Calculated properties

reaction Ni(CH2CHCH2)(Cp)* → Ni(Cp)* + CH2CHCH2* on Si-terminated NiSi2(111) precovered with 5.2 H per nm², A = 1.15 nm²; rev-vdW-DF2 (remark: the layer rearranges into a higher form than its reference, and a lower one may exist; DFT didn't follow the whole path); Ni-C bond length in the transition state (breaking bond): 2.87 Å; ν‡ (magnitude of the imaginary frequency, fixed slab): 92 cm^-1; Bader charge on the adsorbate in the transition state (net): -0.73 e; zero-point vibrational energy correction to the forward reaction barrier: -0.05 eV
reaction Ni(CH2CHCH2)2* → Ni(CH2CHCH2)* + CH2CHCH2* on Ni-terminated δ-Ni2Si(100) (axes b < a < c) precovered with 6.7 CH3 per nm², A = 1.05 nm²; rev-vdW-DF2 (remark: the layer rearranges into a higher form than its reference, and a lower one may exist; DFT didn't follow the whole path); Ni-C bond length in the transition state (breaking bond): 3.00 Å; ν‡ (magnitude of the imaginary frequency, fixed slab): 34 cm^-1; Bader charge on the adsorbate in the transition state (net): 0.12 e; zero-point vibrational energy correction to the forward reaction barrier: 0.02 eV